First-principles data

Compound & Symmetry & Functional & Remark & Direction-averaged hole mass m_h (harmonic mean) [m_0] \\
\hline
Ba2 C1 N2 O1 & R3̄m & MS1 & - & 1.166 \\
KNaS & P63/mmc & AM05 & - & 0.793 \\
O3 Pt1 Sr1 & Cmcm & WC & doubtful & 1.908 \\
Ge2 O7 Sc1 Y1 & C2 & r²SCAN+D3(BJ)-ATM & - & 1.830 \\
Ga4BP5 & I-4m2 & DFT (r2SCAN) & - & 0.240 \\
Ba1 K1 Sb1 & P4/nmm & DFT (PBEsol) & doubtful & 0.959 \\
Ge1 Pb3 S2 Se4 Sn2 & Amm2 & DFT (PBEsol) & doubtful: the gap is so narrow that the bands may be inverted & 0.151 \\
Hg3 Pb1 Se3 Te1 & Cm & DFT (PBEsol) & doubtful & 1.203 \\
Al4 In1 P4 Sb1 & R3m & DFT (PBEsol) & doubtful: the gap is so narrow that the bands may be inverted & 0.278 \\
Al2 La2 O2 S1 Se3 & Pmc2₁ & DFT (LDA) & - & 0.433 \\
Al1 As2 In4 Sb3 & Cm & hybrid DFT (HSE06) & - & 0.081 \\
O6 Pb3 Si1 & R3̄ & TPSS & doubtful & 0.957 \\
Mg2SeTe & P4/mmm & hybrid DFT (HSE06) & doubtful & 0.356 \\
Al3 As2 Ga3 Sb4 & P3m1 & WC & doubtful: the gap is so narrow that the bands may be inverted & 0.091 \\
F3 Li2 Na1 & Immm & DFT (PBEsol) & doubtful & 2.327 \\
F6 In2 Mg1 Zn1 & Fm3̄m & vdW-DF3-opt1 & - & 1.472 \\